[DFT (PBEsol)] NiRu3Cu8 (space group P-3m1, No. 164): lowest optical phonon frequency at Γ (imaginary shown as negative) = 105.0 cm⁻¹